According to r2SCAN, CsLi$_{2}$BS$_{3}$ [Pnma] has a magnetic moment of 0.0 Bohr magnetons per atom.